compound & space group & method & mean density of states in a window of roughly ±0.4 eV centred on E_F [states/eV per atom] \\
\hline
Mg3Pd & P63cm, no. 185 & MS-PBEl & 0.422 \\